First-principles data

We ran DFT (PBEsol) on the (100) face of Pd$_{4}$Te in Fdd2, No. 43 (film thickness 9.6 Å) and found that its work function is 4.82 eV.
We ran hybrid DFT (HSE06) on the (110) face of Sc$_{4}$RuPd$_{3}$ in P4/mmm, No. 123 (film thickness 6.8 Å) and found that its theoretical band gap is 0.00 eV.
We ran CAM-B3LYP on a Co dopant on a Cu site in AgCu$_{2}$PSe$_{4}$ in I$\bar{4}$2m, No. 121 (1 in every 8 substituted) (remark: doubtful) and found that its theoretical widest gap near the Fermi level is 2.998 eV and its theoretical gap between filled and empty levels is 2.998 eV.
We ran GW (G₀W₀@r2SCAN) on Cd4Zn4S7Te in Pm and found that its theoretical widest gap near the Fermi level is 1.406 eV and its theoretical gap between filled and empty levels is 1.406 eV.
When a Bi dopant on a Ge site in RbGeFBr$_{2}$ in P2$_{1}$/m, No. 11 (1 in every 6 substituted) is calculated with DFT (r2SCAN), the substitution energy is 1.17 eV.
When Ta$_{2}$WN$_{3}$ in P$\bar{6}$m2, No. 187 is calculated with DFT (r2SCAN), the theoretical band gap is 0.00 eV.
When a neutral vacant As site (next to 2 B and 2 Ga) in Ga$_{3}$BN$_{2}$As$_{2}$ in Cm, No. 8 (32-site supercell) is calculated with OFR2, the density of states within about 0.4 eV of the Fermi level is 0.134 states/eV per atom.
When the (001) face of NaGaAs in C2/m, No. 12 (film thickness 14.2 Å) is calculated with TASK, the electron affinity is 1.17 eV.